Fm-3m Pd (110)/P4/mcc NbTe<sub>4</sub> (110) stack by r²SCAN+rVV10 => work of separation W<sub>sep</sub> 2.50 J/m^2, shortest nearest-neighbour distance across the interface 2.51 Å, work function of Pd minus that of NbTe<sub>4</sub> 0.91 eV
bilayer TiTeSe<sub>4</sub> by r²SCAN+rVV10 (remark: this method failed a lab check: work of separation) => ideal work of separation 0.292 J/m^2
bilayer TaSe<sub>3</sub> by r²SCAN+rVV10 (remark: this method failed a lab check: work of separation) => ideal work of separation 0.38 J/m^2
Al<sub>3</sub>Sc (111) on a ThO<sub>2</sub> (111) substrate by r²SCAN+rVV10 (remark: this method failed a lab check: a work of adhesion's change between two substrates) => work of separation W<sub>sep</sub> 0.98 J/m^2, interfacial work of adhesion (bounded above by 2γ of the metal) 0.98 J/m^2, θ<sub>c</sub> 110 °
P6/mmm TaB2(0001) on Fm-3m Fe3Si(111) by r²SCAN+rVV10 => work of separation W<sub>sep</sub> 4.92 J/m^2, shortest nearest-neighbour distance across the interface 2.45 Å, work function of TaB<sub>2</sub> minus that of Fe<sub>3</sub>Si 0.07 eV
P6<sub>3</sub>mc AlN (11-20)/Cm AlGa<sub>3</sub>N<sub>4</sub> (010) [wurtzite (11-20)] stack by r²SCAN+rVV10 => work of separation W<sub>sep</sub> 4.84 J/m^2, shortest nearest-neighbour distance across the interface 1.88 Å, interfacial dipole -0.32 eV
6H SiC (0001)B/P4<sub>2</sub>/nmc ZrO<sub>2</sub> (101) stack by r²SCAN+rVV10 => work of separation W<sub>sep</sub> 2.62 J/m^2, shortest nearest-neighbour distance across the interface 1.74 Å, interfacial dipole 1.73 eV
R-3 NaBiO<sub>3</sub> (0001)/I4/mmm Sr<sub>3</sub>Ti<sub>2</sub>O<sub>7</sub> (001) stack by r²SCAN+rVV10 => work of separation W<sub>sep</sub> 0.50 J/m^2, shortest nearest-neighbour distance across the interface 2.14 Å, interfacial dipole -0.88 eV
Fm-3m MnSe (100)/Pna2<sub>1</sub> CdP<sub>2</sub> (100) stack by r²SCAN+rVV10 => work of separation W<sub>sep</sub> 0.66 J/m^2, shortest nearest-neighbour distance across the interface 2.61 Å, interfacial dipole 0.15 eV
P6<sub>3</sub>/mmc GaSe (0001)/R-3m MgAl<sub>2</sub>Se<sub>4</sub> (0001) stack by r²SCAN+rVV10 => work of separation W<sub>sep</sub> 0.24 J/m^2, shortest nearest-neighbour distance across the interface 3.93 Å, interfacial dipole 0.02 eV
P6<sub>3</sub>/mmc YCuO<sub>2</sub> (11-22)/Fm-3m SnF<sub>3</sub> (100) stack by r²SCAN+rVV10 => work of separation W<sub>sep</sub> 1.25 J/m^2, shortest nearest-neighbour distance across the interface 2.02 Å, interfacial dipole -0.66 eV
P6<sub>2</sub>22 NbSi<sub>2</sub> (0001)/I4mm BaSrTi<sub>2</sub>O<sub>6</sub> (110) [perovskite (100)] stack by r²SCAN+rVV10 (remark: this method failed a lab check: work of separation) => work of separation W<sub>sep</sub> 1.66 J/m^2
Pm-3m NdZn(110) on Pm-3m TbMg(110) by r²SCAN+rVV10 => work of separation W<sub>sep</sub> 2.21 J/m^2, shortest nearest-neighbour distance across the interface 3.02 Å, work function of NdZn minus that of TbMg -0.37 eV
P63/mmc NiAs(10-10) on P4/nmm BiOCl(001) by r²SCAN+rVV10 (remark: this method failed a lab check: work of separation) => work of separation W<sub>sep</sub> 0.27 J/m^2
Pm-3m VTc (111)/R-3m NiBr<sub>2</sub> (0001) stack by r²SCAN+rVV10 (remark: this method failed a lab check: work of separation) => work of separation W<sub>sep</sub> 1.23 J/m^2
Cmcm SnSe (010)/R-3m B<sub>6</sub>O (10-11) stack by r²SCAN+rVV10 => work of separation W<sub>sep</sub> 1.85 J/m^2, shortest nearest-neighbour distance across the interface 2.03 Å, interfacial dipole -1.58 eV
P6<sub>3</sub>/mmc Mo<sub>2</sub>GaC (0001)/P6/mmm YSi<sub>2</sub> (10-11) stack by r²SCAN+rVV10 => work of separation W<sub>sep</sub> 3.87 J/m^2, shortest nearest-neighbour distance across the interface 2.50 Å, work function of Mo<sub>2</sub>GaC minus that of YSi<sub>2</sub> 0.65 eV
P6<sub>3</sub>/mmc Ti<sub>2</sub>AlN (0001)/R-3c NdAlO<sub>3</sub> (10-11) stack by r²SCAN+rVV10 (remark: this method failed a lab check: work of separation) => work of separation W<sub>sep</sub> 1.94 J/m^2
Au(111) on Zr-ended CaZrO3(010) (orthorhombic perovskite structure) by r²SCAN+rVV10 (remark: this method failed a lab check: a work of adhesion's change between two substrates) => work of separation W<sub>sep</sub> 1.00 J/m^2, interfacial work of adhesion (bounded above by 2γ of the metal) 1.00 J/m^2, θ<sub>c</sub> 101 °
Pnnm In4Te3(010) on I4/mcm KN3(001) by r²SCAN+rVV10 => work of separation W<sub>sep</sub> 0.13 J/m^2, shortest nearest-neighbour distance across the interface 2.89 Å, interfacial dipole -0.01 eV
Nb (110) on a CaO (001) substrate by r²SCAN+rVV10 (remark: this method failed a lab check: a work of adhesion's change between two substrates) => work of separation W<sub>sep</sub> 1.16 J/m^2, interfacial work of adhesion (bounded above by 2γ of the metal) 1.16 J/m^2, θ<sub>c</sub> 122 °
Fm-3m Ac (111)/P2<sub>1</sub>/m V<sub>2</sub>O<sub>5</sub> (001) stack by r²SCAN+rVV10 (remark: this method failed a lab check: work of separation) => work of separation W<sub>sep</sub> 5.03 J/m^2
Pnma PdSi (011)/P6<sub>3</sub>/mmc YCuO<sub>2</sub> (10-10) stack by r²SCAN+rVV10 (remark: this method failed a lab check: work of separation) => work of separation W<sub>sep</sub> 1.58 J/m^2
Cmcm ZrSi<sub>2</sub> (001)/P4<sub>2</sub>/mnm TiO<sub>2</sub> (100) stack by r²SCAN+rVV10 (remark: this method failed a lab check: work of separation) => work of separation W<sub>sep</sub> 1.19 J/m^2